Compound; Symmetry; System; Functional; Work function [eV]
Ag5Zn4; No. 139; (211) slab; r2SCAN; 4.4
A15 Zr3Hg; -; (211) slab; r2SCAN; 3.6
Ti2ZnN; Cmcm; (001) surface; r²SCAN+rVV10; 3.9
ScRu2Al; No. 225; (331) slab; r2SCAN; 4.1
IrIn; Pm-3m; (211) surface; r2SCAN; 4.7
FeCo2B; Pnma; (210) surface; r2SCAN; 4.4
Ba4O3; No. 221; (211) slab; r²SCAN+rVV10; 2.6
VMn2B4; No. 71; (112) slab; r2SCAN; 4.8
VMnGa5; No. 65; (010) slab; r2SCAN; 4.6
Ti5Os; No. 12; (010) slab; r2SCAN; 4.4
TaNb2C2; No. 15; (10-1) slab; r2SCAN; 4.0
Sc3MgAu4; No. 166; (01-15) slab; r2SCAN; 3.5